Simulation summary

With DD-RSH-CAM, we obtain for P_i in fluorite calcium fluoride (remark: the guest may have taken a host atom's site; this charge state isn't settled) a nearest-neighbor P-Ca distance (charge state -2) of 2.60 Å.